Calculated properties

| crystal | symmetry | system | functional | remark | result |
|---|---|---|---|---|---|
| monoclinic ZrO2 | P21/c | F on O's site next to Si on Zr's site, charge 0, spin 1/2, on the O site with 4 Zr at a mean 2.21 Å, about C1 symmetry, nucleus: O with 1 Si at 1.67 Å and 2 Zr at 2.13 to 2.20 Å, 1.67 Å from the atom with the most spin | r2SCAN on HSE06 geometries | this charge is never the stable one; in a test radical the isotropic part was over 25% off the all-electron value | isotropic ¹⁷O hyperfine coupling a -56.7 MHz; axial ¹⁷O hyperfine coupling b (A∥ = a + 2b) -9.94 MHz |
| theta-aluminum(III) oxide | C2/m | Va(O)-Ga(Al), charge +1, spin 1/2, on the Al site with 4 O at a mean 1.77 Å and the O site with 3 Al at a mean 1.83 Å, about Cs symmetry, nucleus: O with 3 Al at 1.76 to 1.83 Å, 3.34 Å from the atom with the most spin, mean of 2 alike | DD-PBE0 on HSE06 geometries | this charge is never the stable one | isotropic ¹⁷O hyperfine coupling a -10.9 MHz; axial ¹⁷O hyperfine coupling b (A∥ = a + 2b) -2.48 MHz; quadrupole coupling eQVzz/h of ¹⁷O 4.31 MHz; net spin on the atom (in its Voronoi cell) 0.021 electrons |
| monoclinic hafnium(IV) oxide | - | vanadium-for-Hf substitution, charge -2, spin 3/2, about C1 symmetry, nucleus: O with 3 Hf at 2.09 to 2.19 Å and 1 V at 2.20 Å, 2.2 Å from the atom with the most spin | PBEsol on HSE06 geometries | - | isotropic ¹⁷O hyperfine coupling a 2.03 MHz; axial ¹⁷O hyperfine coupling b (A∥ = a + 2b) 0.49 MHz; quadrupole coupling eQVzz/h of ¹⁷O -1.01 MHz; net spin on the atom (in its Voronoi cell) 0.035 electrons |
| hafnium zirconate | Pc | Ta(Hf)-Al(Hf), polar orthorhombic phase, Hf and Zr in alternate (001) planes, charge +1, spin 1/2, about C1 symmetry, nucleus: O with 1 Al at 1.95 Å, 1 Zr at 2.37 Å and 1 Hf at 2.47 Å, with the most spin | PBEsol on HSE06 geometries | - | isotropic ¹⁷O hyperfine coupling a -26.7 MHz; axial ¹⁷O hyperfine coupling b (A∥ = a + 2b) -90.1 MHz; quadrupole coupling eQVzz/h of ¹⁷O -8.88 MHz; net spin on the atom (in its Voronoi cell) 0.603 electrons |
| cubic yttrium sesquioxide | Ia-3 | Si(Y), charge +2, spin 1/2, on the Y site with 6 O at a mean 2.28 Å, about C1 symmetry, nucleus: O with 1 Si at 1.68 Å and 3 Y at 2.48 to 2.78 Å, 2.75 Å from the atom with the most spin | r2SCAN on HSE06 geometries | in a test radical the isotropic part was over 25% off the all-electron value | isotropic ¹⁷O hyperfine coupling a -10.9 MHz; axial ¹⁷O hyperfine coupling b (A∥ = a + 2b) -12.3 MHz |
| β-Ga2O3 | C2/m | Fe on Ga's site next to Hf on Ga's site, charge +1, spin 5/2, on the Ga site with 6 O at a mean 2.00 Å and the Ga site with 6 O at a mean 2.00 Å, about C1 symmetry, nucleus: O with 1 Ga at 1.85 Å, 1 Fe at 2.01 Å and 1 Hf at 2.01 Å, 2.01 Å from the atom with the most spin | DD-PBE0 on HSE06 geometries | - | isotropic ¹⁷O hyperfine coupling a -12.0 MHz; axial ¹⁷O hyperfine coupling b (A∥ = a + 2b) -2.22 MHz; quadrupole coupling eQVzz/h of ¹⁷O -3.67 MHz; net spin on the atom (in its Voronoi cell) 0.102 electrons |
| alpha-quartz silicon(IV) oxide | P3221 | K(i)-C(O), charge 0, spin 1/2, about C1 symmetry, nucleus: O with 2 Si at 1.61 to 1.62 Å, 2.78 Å from the atom with the most spin | r2SCAN on HSE06 geometries | in a test radical the isotropic part was over 25% off the all-electron value | isotropic ¹⁷O hyperfine coupling a -4.89 MHz; axial ¹⁷O hyperfine coupling b (A∥ = a + 2b) -5.85 MHz |
| hafnon (hafnium(IV) silicate) | - | Cu(Hf), charge +1, spin 2, about C1 symmetry, nucleus: O with 1 Si at 1.63 Å, 1 Cu at 1.97 Å and 1 Hf at 2.28 Å, 1.97 Å from the atom with the most spin | DD-PBE0 on HSE06 geometries | a lower, rearranged state exists | isotropic ¹⁷O hyperfine coupling a -17.7 MHz; axial ¹⁷O hyperfine coupling b (A∥ = a + 2b) -5.15 MHz; net spin on the atom (in its Voronoi cell) 0.124 electrons |